Calculated properties

* Mn2CoSn [F-43m]: OFR2 V/N 14 Å³/atom
* AgCs4Li3Te8Ti2 [C2, no. 5], +2% isotropic strain within the (001) plane: PET-OMat-S (machine-learned potential) V/N 39 Å³/atom
* As2B7InP6 [P3m1, no. 156]: rev-vdW-DF2 V/N 14 Å³/atom
* Fe2La3O3P2 [I4/mmm, no. 139]: PBEsol V/N 15 Å³/atom
* Au4W [I4/mmm, no. 139]: r2SCAN V/N 17 Å³/atom
* Ba2Bi2F2IrRh [P-4m2, no. 115]: r2SCAN V/N 24 Å³/atom
* Ta3Te8W [P-6m2, no. 187]: rev-vdW-DF2 V/N 27 Å³/atom
* AgAl4Co2Ir [C2, no. 5]: PBEsol V/N 13 Å³/atom